DFT results

With MACE-MPA-0 (machine-learned potential), we obtain for BiSeO (I4/mmm) (remark: without LO-TO splitting) a maximum zone-center phonon frequency (no LO-TO splitting) of 372 1/cm.
With DFT-HSE06, we obtain for Na2ZnCdAs2 (No. 115) a ΔHf of -0.5 eV atom⁻¹.